binary-encounter-Bethe (BEB) theory on G0W0 levels//ωB97X-D3(BJ) predicts that gaseous Mo(CO)4(CNMe) (name: tetracarbonyl(methyl isocyanide)molybdenum) (remark: not checked against measurements) has a total ionization cross section at an incident electron energy of 50 eV of 24.0 Å², a total ionization cross section at an incident electron energy of 70 eV of 25.9 Å², a total ionization cross section at an incident electron energy of 100 eV of 25.7 Å², a total ionization cross section at an incident electron energy of 200 eV of 21.1 Å², a total ionization cross section at an incident electron energy of 500 eV of 12.8 Å² and a total ionization cross section at an incident electron energy of 1000 eV of 7.84 Å².
binary-encounter-Bethe (BEB) theory on Hartree-Fock orbitals with an ωB97M-V threshold predicts that gaseous Mg(NEtMe)2 (name: bis(ethylmethylamido)magnesium) (remark: not checked against measurements) has a total ionization cross section at an incident electron energy of 50 eV of 22.5 Å², a total ionization cross section at an incident electron energy of 70 eV of 23.8 Å², a total ionization cross section at an incident electron energy of 100 eV of 23.0 Å², a total ionization cross section at an incident electron energy of 200 eV of 18.1 Å², a total ionization cross section at an incident electron energy of 500 eV of 10.6 Å² and a total ionization cross section at an incident electron energy of 1000 eV of 6.38 Å².
binary-encounter-Bethe (BEB) theory on G0W0 levels//ωB97X-D3(BJ) gives gaseous Co(CO)2(NO)(PMe3) (name: dicarbonyl(nitrosyl)(trimethylphosphine)cobalt) (remark: not checked against measurements; spin-contaminated) a total ionization cross section at an incident electron energy of 50 eV of 23.7 Å², a total ionization cross section at an incident electron energy of 70 eV of 25.9 Å², a total ionization cross section at an incident electron energy of 100 eV of 26.1 Å², a total ionization cross section at an incident electron energy of 200 eV of 22.0 Å², a total ionization cross section at an incident electron energy of 500 eV of 13.7 Å² and a total ionization cross section at an incident electron energy of 1000 eV of 8.53 Å².
binary-encounter-Bethe (BEB) theory on G0W0 levels//ωB97X-D3(BJ) gives gaseous InMe(NMe3) (name: methyl(trimethylamine)indium) (remark: not checked against measurements) a total ionization cross section at an incident electron energy of 50 eV of 19.5 Å², a total ionization cross section at an incident electron energy of 70 eV of 20.3 Å², a total ionization cross section at an incident electron energy of 100 eV of 19.6 Å², a total ionization cross section at an incident electron energy of 200 eV of 15.6 Å², a total ionization cross section at an incident electron energy of 500 eV of 9.21 Å² and a total ionization cross section at an incident electron energy of 1000 eV of 5.62 Å².
binary-encounter-Bethe (BEB) theory on G0W0 levels//ωB97X-D3(BJ) gives gaseous AlEt2 (name: diethylaluminium) (remark: not checked against measurements) a total ionization cross section at an incident electron energy of 50 eV of 16.0 Å², a total ionization cross section at an incident electron energy of 70 eV of 16.4 Å², a total ionization cross section at an incident electron energy of 100 eV of 15.5 Å², a total ionization cross section at an incident electron energy of 200 eV of 11.8 Å², a total ionization cross section at an incident electron energy of 500 eV of 6.68 Å² and a total ionization cross section at an incident electron energy of 1000 eV of 4.00 Å².
binary-encounter-Bethe (BEB) theory on G0W0 levels//ωB97X-D3(BJ) gives gaseous Mo(PhEt)(CO) (name: carbonyl(ethylbenzene)molybdenum) (remark: not checked against measurements) a total ionization cross section at an incident electron energy of 50 eV of 30.7 Å², a total ionization cross section at an incident electron energy of 70 eV of 31.9 Å², a total ionization cross section at an incident electron energy of 100 eV of 30.7 Å², a total ionization cross section at an incident electron energy of 200 eV of 24.1 Å², a total ionization cross section at an incident electron energy of 500 eV of 14.1 Å² and a total ionization cross section at an incident electron energy of 1000 eV of 8.50 Å².
binary-encounter-Bethe (BEB) theory on G0W0 levels//ωB97X-D3(BJ) predicts that gaseous Ta(OEt)2 (name: diethoxotantalum) (remark: not checked against measurements; a ground state's spin is unsure) has a total ionization cross section at an incident electron energy of 50 eV of 20.9 Å², a total ionization cross section at an incident electron energy of 70 eV of 21.8 Å², a total ionization cross section at an incident electron energy of 100 eV of 21.1 Å², a total ionization cross section at an incident electron energy of 200 eV of 16.7 Å², a total ionization cross section at an incident electron energy of 500 eV of 9.84 Å² and a total ionization cross section at an incident electron energy of 1000 eV of 5.97 Å².
binary-encounter-Bethe (BEB) theory on G0W0 levels//ωB97X-D3(BJ) gives gaseous Li(MeCp) (name: (methylcyclopentadienyl)lithium) (remark: not checked against measurements) a total ionization cross section at an incident electron energy of 50 eV of 17.3 Å², a total ionization cross section at an incident electron energy of 70 eV of 17.8 Å², a total ionization cross section at an incident electron energy of 100 eV of 16.9 Å², a total ionization cross section at an incident electron energy of 200 eV of 13.1 Å², a total ionization cross section at an incident electron energy of 500 eV of 7.53 Å² and a total ionization cross section at an incident electron energy of 1000 eV of 4.53 Å².
binary-encounter-Bethe (BEB) theory on G0W0 levels//ωB97X-D3(BJ) predicts that gaseous InMe2(NiPr2) (name: (diisopropylamido)dimethylindium) (remark: not checked against measurements) has a total ionization cross section at an incident electron energy of 50 eV of 30.4 Å², a total ionization cross section at an incident electron energy of 70 eV of 32.0 Å², a total ionization cross section at an incident electron energy of 100 eV of 31.0 Å², a total ionization cross section at an incident electron energy of 200 eV of 24.6 Å², a total ionization cross section at an incident electron energy of 500 eV of 14.5 Å² and a total ionization cross section at an incident electron energy of 1000 eV of 8.79 Å².
binary-encounter-Bethe (BEB) theory on Hartree-Fock orbitals with an ωB97M-V threshold gives gaseous GaMe2(iPr-amd) (name: (N,N'-diisopropylacetamidinato)dimethylgallium) (remark: not checked against measurements) a total ionization cross section at an incident electron energy of 50 eV of 30.5 Å², a total ionization cross section at an incident electron energy of 70 eV of 32.7 Å², a total ionization cross section at an incident electron energy of 100 eV of 32.1 Å², a total ionization cross section at an incident electron energy of 200 eV of 25.8 Å², a total ionization cross section at an incident electron energy of 500 eV of 15.4 Å² and a total ionization cross section at an incident electron energy of 1000 eV of 9.41 Å².
binary-encounter-Bethe (BEB) theory on G0W0 levels//ωB97X-D3(BJ) predicts that gaseous Ir(CNMe) (name: (methyl isocyanide)iridium) (remark: not checked against measurements) has a total ionization cross section at an incident electron energy of 50 eV of 15.7 Å², a total ionization cross section at an incident electron energy of 70 eV of 16.1 Å², a total ionization cross section at an incident electron energy of 100 eV of 15.4 Å², a total ionization cross section at an incident electron energy of 200 eV of 12.0 Å², a total ionization cross section at an incident electron energy of 500 eV of 7.04 Å² and a total ionization cross section at an incident electron energy of 1000 eV of 4.26 Å².
binary-encounter-Bethe (BEB) theory on G0W0 levels//ωB97X-D3(BJ) gives gaseous Mg(iPr)2 (name: diisopropylmagnesium) (remark: not checked against measurements) a total ionization cross section at an incident electron energy of 50 eV of 21.6 Å², a total ionization cross section at an incident electron energy of 70 eV of 22.2 Å², a total ionization cross section at an incident electron energy of 100 eV of 21.1 Å², a total ionization cross section at an incident electron energy of 200 eV of 16.2 Å², a total ionization cross section at an incident electron energy of 500 eV of 9.24 Å² and a total ionization cross section at an incident electron energy of 1000 eV of 5.54 Å².
binary-encounter-Bethe (BEB) theory on G0W0 levels//ωB97X-D3(BJ) predicts that gaseous ReCl (name: rhenium monochloride) (remark: not checked against measurements; a ground state's spin is unsure) has a total ionization cross section at an incident electron energy of 50 eV of 10.4 Å², a total ionization cross section at an incident electron energy of 70 eV of 10.5 Å², a total ionization cross section at an incident electron energy of 100 eV of 9.85 Å², a total ionization cross section at an incident electron energy of 200 eV of 7.53 Å², a total ionization cross section at an incident electron energy of 500 eV of 4.31 Å² and a total ionization cross section at an incident electron energy of 1000 eV of 2.59 Å².
binary-encounter-Bethe (BEB) theory on G0W0 levels//ωB97X-D3(BJ) predicts that gaseous Ti(C5Me5)(OMe)3 (name: trimethoxo(pentamethylcyclopentadienyl)titanium) (remark: not checked against measurements) has a total ionization cross section at an incident electron energy of 50 eV of 43.4 Å², a total ionization cross section at an incident electron energy of 70 eV of 46.1 Å², a total ionization cross section at an incident electron energy of 100 eV of 45.1 Å², a total ionization cross section at an incident electron energy of 200 eV of 36.1 Å², a total ionization cross section at an incident electron energy of 500 eV of 21.3 Å² and a total ionization cross section at an incident electron energy of 1000 eV of 12.9 Å².
binary-encounter-Bethe (BEB) theory on G0W0 levels//ωB97X-D3(BJ) predicts that gaseous Mo(CNMe) (name: (methyl isocyanide)molybdenum) (remark: not checked against measurements; a ground state's spin is unsure) has a total ionization cross section at an incident electron energy of 50 eV of 15.0 Å², a total ionization cross section at an incident electron energy of 70 eV of 15.3 Å², a total ionization cross section at an incident electron energy of 100 eV of 14.6 Å², a total ionization cross section at an incident electron energy of 200 eV of 11.3 Å², a total ionization cross section at an incident electron energy of 500 eV of 6.56 Å² and a total ionization cross section at an incident electron energy of 1000 eV of 3.95 Å².
binary-encounter-Bethe (BEB) theory on G0W0 levels//ωB97X-D3(BJ) predicts that gaseous HfCpMe2 (name: (cyclopentadienyl)dimethylhafnium) (remark: not checked against measurements) has a total ionization cross section at an incident electron energy of 50 eV of 23.9 Å², a total ionization cross section at an incident electron energy of 70 eV of 24.7 Å², a total ionization cross section at an incident electron energy of 100 eV of 23.5 Å², a total ionization cross section at an incident electron energy of 200 eV of 18.2 Å², a total ionization cross section at an incident electron energy of 500 eV of 10.5 Å² and a total ionization cross section at an incident electron energy of 1000 eV of 6.32 Å².
binary-encounter-Bethe (BEB) theory on G0W0 levels//ωB97X-D3(BJ) gives gaseous CdMe (name: methylcadmium) (remark: not checked against measurements) a total ionization cross section at an incident electron energy of 50 eV of 8.28 Å², a total ionization cross section at an incident electron energy of 70 eV of 8.60 Å², a total ionization cross section at an incident electron energy of 100 eV of 8.34 Å², a total ionization cross section at an incident electron energy of 200 eV of 6.75 Å², a total ionization cross section at an incident electron energy of 500 eV of 4.10 Å² and a total ionization cross section at an incident electron energy of 1000 eV of 2.53 Å².
binary-encounter-Bethe (BEB) theory on Hartree-Fock orbitals with an ωB97M-V threshold gives gaseous Ir(iPr-amd)(C2H4) (name: (N,N'-diisopropylacetamidinato)(ethylene)iridium) (remark: not checked against measurements) a total ionization cross section at an incident electron energy of 50 eV of 34.9 Å², a total ionization cross section at an incident electron energy of 70 eV of 37.0 Å², a total ionization cross section at an incident electron energy of 100 eV of 36.1 Å², a total ionization cross section at an incident electron energy of 200 eV of 28.7 Å², a total ionization cross section at an incident electron energy of 500 eV of 16.9 Å² and a total ionization cross section at an incident electron energy of 1000 eV of 10.3 Å².
binary-encounter-Bethe (BEB) theory on G0W0 levels//ωB97X-D3(BJ) gives gaseous RhCp(C2Me2) (name: (2-butyne)(cyclopentadienyl)rhodium) (remark: not checked against measurements) a total ionization cross section at an incident electron energy of 50 eV of 29.5 Å², a total ionization cross section at an incident electron energy of 70 eV of 30.7 Å², a total ionization cross section at an incident electron energy of 100 eV of 29.7 Å², a total ionization cross section at an incident electron energy of 200 eV of 23.4 Å², a total ionization cross section at an incident electron energy of 500 eV of 13.7 Å² and a total ionization cross section at an incident electron energy of 1000 eV of 8.32 Å².
binary-encounter-Bethe (BEB) theory on G0W0 levels//ωB97X-D3(BJ) gives gaseous CoCp(CO)(N2) (name: carbonyl(cyclopentadienyl)(dinitrogen)cobalt) (remark: not checked against measurements; a ground state's spin is unsure) a total ionization cross section at an incident electron energy of 50 eV of 19.8 Å², a total ionization cross section at an incident electron energy of 70 eV of 21.6 Å², a total ionization cross section at an incident electron energy of 100 eV of 21.8 Å², a total ionization cross section at an incident electron energy of 200 eV of 18.6 Å², a total ionization cross section at an incident electron energy of 500 eV of 11.6 Å² and a total ionization cross section at an incident electron energy of 1000 eV of 7.28 Å².
binary-encounter-Bethe (BEB) theory on G0W0 levels//ωB97X-D3(BJ) predicts that gaseous Cu(nacnac)(N2) (name: (N,N'-dimethyl-2,4-pentanediiminato)(dinitrogen)copper) (remark: not checked against measurements) has a total ionization cross section at an incident electron energy of 50 eV of 28.5 Å², a total ionization cross section at an incident electron energy of 70 eV of 30.7 Å², a total ionization cross section at an incident electron energy of 100 eV of 30.6 Å², a total ionization cross section at an incident electron energy of 200 eV of 25.5 Å², a total ionization cross section at an incident electron energy of 500 eV of 15.8 Å² and a total ionization cross section at an incident electron energy of 1000 eV of 9.87 Å².
binary-encounter-Bethe (BEB) theory on G0W0 levels//ωB97X-D3(BJ) gives gaseous Mo(CO)5(PMe3) (name: pentacarbonyl(trimethylphosphine)molybdenum) (remark: not checked against measurements) a total ionization cross section at an incident electron energy of 50 eV of 32.3 Å², a total ionization cross section at an incident electron energy of 70 eV of 34.6 Å², a total ionization cross section at an incident electron energy of 100 eV of 34.2 Å², a total ionization cross section at an incident electron energy of 200 eV of 27.8 Å², a total ionization cross section at an incident electron energy of 500 eV of 16.7 Å² and a total ionization cross section at an incident electron energy of 1000 eV of 10.2 Å².
binary-encounter-Bethe (BEB) theory on G0W0 levels//ωB97X-D3(BJ) predicts that gaseous InMe2(NC4H8) (name: dimethyl(pyrrolidino)indium) (remark: not checked against measurements) has a total ionization cross section at an incident electron energy of 50 eV of 24.0 Å², a total ionization cross section at an incident electron energy of 70 eV of 25.2 Å², a total ionization cross section at an incident electron energy of 100 eV of 24.5 Å², a total ionization cross section at an incident electron energy of 200 eV of 19.5 Å², a total ionization cross section at an incident electron energy of 500 eV of 11.5 Å² and a total ionization cross section at an incident electron energy of 1000 eV of 7.02 Å².
binary-encounter-Bethe (BEB) theory on G0W0 levels//ωB97X-D3(BJ) predicts that gaseous InMe(nBu) (name: butyl(methyl)indium) (remark: not checked against measurements) has a total ionization cross section at an incident electron energy of 50 eV of 19.6 Å², a total ionization cross section at an incident electron energy of 70 eV of 20.4 Å², a total ionization cross section at an incident electron energy of 100 eV of 19.7 Å², a total ionization cross section at an incident electron energy of 200 eV of 15.5 Å², a total ionization cross section at an incident electron energy of 500 eV of 9.17 Å² and a total ionization cross section at an incident electron energy of 1000 eV of 5.58 Å².